We ran LDA (VWN) on ClIIn2 (space group Amm2, #38) and found that its average electron effective mass is 0.24 m_e.
We ran GGA-PBEsol on Ce3O8Zr (space group C2/c, #15) (ε_biax = +3.6% in the (010) plane, all other strains zero) (remark: doubtful) and found that its average electron effective mass is 6.51 m_e.
When Hf3O8Zr (space group P-42m, #111) (ε_biax = -2.25% in the (001) plane, all other strains zero) is calculated with r2SCAN meta-GGA, the average electron effective mass is 1.05 m_e.
We ran GGA-PBE on SnTe2Zn (space group Pmn2_1, #31) and found that its average electron effective mass is 0.14 m_e.
We ran GGA-PBEsol on LaYAl2O6 (space group R32) (+1.2% uniaxial strain along [11-20]) (remark: doubtful: the cells may differ in a second way, such as a distortion that only some of them made, so their differences needn't come from the stated change) and found that its average electron effective mass is 1.00 m_e.
When GeO8Si2Sn (space group Cmmm, #65) (-1.6% biaxial strain parallel to (001)) is calculated with optB88-vdW, the average electron effective mass is 0.29 m_e.
We ran optB86b-vdW on B7InN8 (space group Cmm2, #35) and found that its average electron effective mass is 0.75 m_e.
We ran GLLB-SC on MgZn3O4 (space group P3m1) and found that its average electron effective mass is 0.30 m_e.
When AgNa3O3 (space group P4_2/mnm, #136) is calculated with GGA-PBEsol (remark: doubtful), the average electron effective mass is 2.53 m_e.
We ran mBJ on Al2HfO6Sr (space group I-42m, #121) and found that its average electron effective mass is 1.13 m_e.
We ran r2SCAN+rVV10 on strontium aluminum niobate (space group P4/mmm, #123) (remark: doubtful) and found that its average electron effective mass is 0.44 m_e.
When Ca2O6SnTi (space group P4/mmm, #123) is calculated with GGA-PBE (remark: doubtful), the average electron effective mass is 0.67 m_e.
We ran GGA-PBEsol on AlGa2Sb3 (space group P6_3mc, #186) (remark: doubtful: the gap is so narrow that the bands may be inverted) and found that its average electron effective mass is 0.02 m_e.
When CdSSe3Zn3 (space group R3m, #160) (-2% [1-100] uniaxial strain) is calculated with r2SCAN meta-GGA, the average electron effective mass is 0.13 m_e.
We ran r2SCAN meta-GGA on ferroelectric sodium nitrite (+1.6% [010] uniaxial strain, lateral dimensions fixed) and found that its average electron effective mass is 2.91 m_e.
When alpha-selenium monobromide (at p = 6 GPa) is calculated with DFT-LDA, the average electron effective mass is 0.37 m_e.
We ran GLLB-SC on C4SiSn3 (space group P-43m, #215) and found that its average electron effective mass is 0.26 m_e.
We ran GGA-PBE on quartz-type gallium phosphate (ε_biax = +2.4% in the (0001) plane, all other strains zero) and found that its average electron effective mass is 0.52 m_e.
We ran GGA-PBEsol on Ge3N8Zr3 (space group R3, #146) (+1% biaxial strain parallel to (0001)) and found that its average electron effective mass is 2.00 m_e.
When CsAsBr4 (space group Cmmm) is calculated with r2SCAN meta-GGA (remark: doubtful), the average electron effective mass is 0.63 m_e.
When Hf2O12Si3Zr (space group P1, #1) is calculated with GGA-PBEsol (remark: doubtful), the average electron effective mass is 2.30 m_e.
We ran mBJ on Ga2InO6Sc (space group R3, #146) and found that its average electron effective mass is 0.40 m_e.
When BiK2NbO6 (space group Fm-3m, #225) is calculated with r2SCAN meta-GGA, the average electron effective mass is 0.24 m_e.
When C2SiTi (space group P3m1, #156) is calculated with rev-vdW-DF2, the average electron effective mass is 0.85 m_e.